CuInSn6 [R-3], -3.6% uniaxial strain along [1-100] / DFT-r2SCAN / uniaxial stress σ (positive in tension) 0.831 GPa